{"compound": "BaSr4Ca8", "space_group": "C2/m", "system": "(110) surface, 5.2 Å film", "method": "r2SCAN+SOC", "remark": "doubtful: it includes the strain energy of another functional's geometry", "surface energy σ [J/m²]": 0.46}
{"compound": "LiRbSe(100) surface", "space_group": "P4/nmm, no. 129", "system": "16.0 Å thick film", "method": "vdW-DF-C09", "remark": "doubtful: it includes the strain energy of another functional's geometry", "surface energy σ [J/m²]": 0.53}
{"compound": "Ga2PdBa2", "system": "slab cut parallel to the (001) plane, approximately 11 Å thick, indexed in the ordered unit cell, with Cd on the outermost Ga sites", "method": "r2SCAN", "DOS near EF (about ±0.2 eV) [states/eV per atom]": 0.816}
{"compound": "AgSrP(11-20) surface", "space_group": "P6_3/mmc, no. 194", "system": "8.7 Å thick film", "method": "HSE06", "surface energy σ [J/m²]": 0.88}
{"compound": "Al3AuY3Si2", "space_group": "P31m, no. 157", "system": "neutral gold vacancy, 54-atom cell, chemical potentials of the pure elements", "method": "HSE06", "remark": "doubtful: it includes the strain energy of another functional's geometry", "E_f [eV]": 1.18}
{"compound": "Sc5As2Se2", "space_group": "Cmce, no. 64", "method": "PBEsol", "DOS near EF (about ±0.4 eV) [states/eV per atom]": 0.728}
{"compound": "Pb2SeTe(010) surface", "space_group": "Pmn2_1, no. 31", "system": "12.6 Å thick film", "method": "HSE06", "remark": "doubtful: the cell's symmetry or starting geometry may have kept it from a lower structure", "CBM depth below vacuum [eV]": 3.64}
{"compound": "In2Sc2Y3N7", "space_group": "R3m, no. 160", "system": "neutral indium-on-scandium antisite defect (site 1 of 2), 42-site supercell", "method": "PBEsol", "calculated largest gap near EF [eV]": 1.186, "calculated energy separation between the highest filled and lowest empty states [eV]": 1.186}
{"compound": "Ga2ZnGeO6", "space_group": "P-3m1, no. 164", "system": "neutral gallium-on-zinc antisite defect, 40-atom cell, chemical potentials of the pure elements", "method": "vdW-DF-cx", "remark": "doubtful: it includes the strain energy of another functional's geometry", "E_f [eV]": -0.90}
{"compound": "CoZrGe(100) surface", "space_group": "Pnma, no. 62", "system": "13.0 Å thick film", "method": "r2SCAN", "average nearest-neighbor distance ⟨dNN⟩ [angstrom]": 2.450, "film thickness (nucleus to nucleus) [angstrom]": 12.73, "shortest nearest-neighbor distance [angstrom]": 2.269}
{"compound": "LuNaSe2(11-20) surface", "space_group": "R-3m, no. 166", "system": "4.0 Å thick film", "method": "HSE06", "calculated electronic band gap [eV]": 3.47}
{"compound": "FeRb3O3", "space_group": "C2/m, no. 12", "method": "mBEEF", "highest spin moment of any atom [μB]": 3.878}
{"compound": "Ni3La4Sb8", "space_group": "Fmm2, no. 42", "method": "AM05", "DOS near EF (about ±0.4 eV) [states/eV per atom]": 0.586}
{"compound": "Fe3Y2Si", "space_group": "P6_3/mmc, no. 194", "method": "r2SCAN", "remark": "doubtful", "modulus of rigidity (Hill average) [GPa]": 54.41, "E_VRH [GPa]": 137.0, "c11 [GPa]": 169.5, "c12 [GPa]": 72.52, "c13 [GPa]": 47.01, "c33 [GPa]": 180.8}
{"compound": "SrCa3Mg4", "space_group": "P4/mmm", "method": "LAK", "DOS near EF (about ±0.4 eV) [states/eV per atom]": 0.770}
{"compound": "CdZn2Se3", "space_group": "Cc", "system": "(010) surface, 18.4 Å film", "method": "PBEsol", "surface energy σ [J/m²]": 0.38}
{"compound": "Ga3PtSc2YGe2", "space_group": "Amm2, no. 38", "method": "SevenNet-0 (machine-learned potential)", "mean atomic volume [Å³ per atom]": 18.6}
{"compound": "Ir3Mg2Sb(10-10) surface", "space_group": "P-3m1, no. 164", "system": "15.3 Å thick film", "method": "MS0", "calculated electronic band gap [eV]": 0.00}
{"compound": "AlMn(110) surface", "space_group": "Pm-3m, no. 221", "system": "6.2 Å thick film", "method": "optB86b-vdW", "total magnetic moment per atom [Bohr magnetons per atom]": 1.49}
{"compound": "Pd9Al2Bi", "space_group": "P4/mmm", "method": "MS-PBEl", "DOS near EF (about ±0.4 eV) [states/eV per atom]": 0.560}
{"compound": "Eu2O2S(10-11) surface", "space_group": "P-3m1, no. 164", "system": "5.9 Å thick film", "method": "HSE06", "remark": "doubtful", "calculated electronic band gap [eV]": 0.60}
{"compound": "SiO2", "space_group": "C2/m, no. 12", "method": "SevenNet-0 (machine-learned potential)", "E_form [eV atom⁻¹]": -2.59, "expt.": "SiO2 (cristobalite): formation enthalpy -3.142 eV/atom (298 K, marked uncertain)"}
{"compound": "Ca2PoTe", "space_group": "P4/mmm", "method": "GAM", "Debye characteristic temperature from elastic data [K]": 199.0}
{"compound": "ScMnPt2", "space_group": "P4/mmm", "system": "Mo substituting for Mn, 1 in 8", "method": "r2SCAN", "a-axis lattice constant [angstrom]": 4.142, "unit cell dimension c [angstrom]": 3.740, "mean distance between the dopant and its 12 nearest neighbours [angstrom]": 2.849, "change in average atomic volume [%]": 1.041}